{"compound": "interstitial O near the interface of amorphous Al2O3 on amorphous In3GaZn2O8", "system": "2.9 Å into the amorphous Al2O3 from interface 2, bonded to 2 Al + 1 In at charge +2, bonded to 2 Al + 1 Zn at charge -2", "method": "HISS", "remark": "one site in one model; shallow levels aren't counted; includes a wider rearrangement of the stack; the defect moves or rebonds away from this site; its depth differs with its charge", "stable charge state at the VBM of amorphous In3GaZn2O8 [e]": 2, "stable charge q with the Fermi energy at the amorphous In3GaZn2O8 conduction-band edge [e]": -2}